Computed values

| Crystal | Space group | System | Theory | Remark | Result |
|---|---|---|---|---|---|
| cubic OsAl | Pm-3m, No. 221 | iodine in an interstitial position, lowest-energy site, I kicks out Al and occupies its site, I coordinated by 8 Os and 7 Al, host Al displaced off-lattice, I referenced to HI with H2 as by-product | PBEsol on rescaled r2SCAN geometries | not checked against measurements; the lowest interstitial has a host atom off its site, which may take a high barrier to reach; the small cell strains the interstitial, raising its energy | solution energy without ZPE correction 9.75 eV; ZPE-corrected solution energy (ZPE from r2SCAN) 9.77 eV |
| A-type La2O3 | - | substitutional copper impurity at the lanthanum site, charge +1, spin 1/2, about C1 symmetry, nucleus: La with 7 O at 2.34 to 2.82 Å, 2.73 Å from the atom with the most spin | r2SCAN on HSE06 geometries | a lower, rearranged state exists | atomic spin population (Voronoi partitioning) -0.006 electrons |
| gas-phase dissociative electron attachment e⁻ + MgCp(OSiMe3) → MgCp⁻ + OSiMe3 | - | - | B2GP-PLYP-D3(BJ)//ωB97X-D3(BJ) | not checked against measurements | thermochemical threshold Eth(0 K) 4.15 eV |
| AlSb | F-43m | Re on Al's site, with the pure elements as reservoirs | rev-vdW-DF2 with HSE06 band edges | not checked against measurements | formation energy with the Fermi level at midgap 3.96 eV; thermodynamically stable charge state at EF = E_VBM + Eg/2 0.00 e |